Calculated properties

Compound & System & Theory & Remark & Mean S-Ti ICOHP for added sulfur bonded to 3 Ti [eV] & ⟨ICOBI⟩(S–Ti), added S, CN_Ti = 3 \\
\hline
S-covered TiN(100) at a coverage of 11.2 S atoms/nm², starting from the clean surface & 0.71 nm² supercell & r2SCAN+rVV10 & a rebuilt layer, which a real surface needn't reach; from a provisional projection & -3.07 & 0.62 \\